amorphous InGaZnO₄ (a-InGaZnO₄), O atom (bonded to 1 In and 3 Zn; 3.08 Å from the defect) at interstitial H (charge +1; as a hydroxyl; nearest metals Ga at 2.5 Å, In at 2.6 Å, In at 2.7 Å, In at 2.9 Å and Ga at 2.9 Å) | r²SCAN (remark: not checked against measurements; a learned potential made the glass; includes a lasting rearrangement of the glass; without the cell's charged background, about 0.2 eV higher per unit of positive charge; with the core hole its sign may differ) | initial-state chemical shift of the O 1s binding energy from its mean in the defect-free film: 0.16 eV | initial-state chemical shift of the O 1s XPS binding energy from the same atom's defect-free value: 0.23 eV
gallium zinc oxide (amorphous, 5 Ga per 1 Zn), O atom (bonded to 2 Ga and 1 Zn; 2.64 Å from the defect) at interstitial H (charge -1; as H on metal; nearest metals Ga at 1.6 Å, Ga at 2.4 Å, Ga at 2.9 Å, Ga at 3.0 Å and Zn at 3.1 Å) | r²SCAN (remark: not checked against measurements; a learned potential made the glass; usually not the lowest form at this charge; without the cell's charged background, about 0.2 eV higher per unit of positive charge; with the core hole its sign may differ) | initial-state chemical shift of the O 1s binding energy from its mean in the defect-free film: -0.21 eV | initial-state chemical shift of the O 1s XPS binding energy from the same atom's defect-free value: -0.04 eV